Calculated properties

* Cs3ClBr2 (space group P-3m1): r²SCAN+SOC conduction-band effective mass 0.40 m₀
* ScCuSeS (space group Cm): LDA (remark: doubtful) conduction-band effective mass 0.70 m₀
* Mg₄Zn₂Cd₂TeSSe₆ (space group Cm): WC conduction-band effective mass 0.13 m₀
* HgPtCl₆ (space group C2/m): HISS conduction-band effective mass 1.23 m₀
* B₄P₃Sb (space group I4̄2m): r2SCAN conduction-band effective mass 0.30 m₀
* NbOBr2 (space group P-1), sheet, 1 layer: rev-vdW-DF2 conduction-band effective mass 0.68 m₀
* BaAl₂Se₄ (space group Cccm): r²SCAN+D3(BJ) conduction-band effective mass 0.53 m₀
* TlHF₂ (space group C2/m): PBEsol conduction-band effective mass 0.59 m₀